DFT results

rev-vdW-DF2 predicts that the band of the bend of GeH bonded to three Si (2 modes per cell) at the reacting site before the step BH3(g) + H* → BH2* + H2(g) (at a surface Ge atom next to Si) on Si(001)-2x1 with a chemisorbed H layer (2.4 nm² cell) (remark: not checked against measurements) has an infrared intensity (per cell, field normal to the surface) of 0.2 km/mol.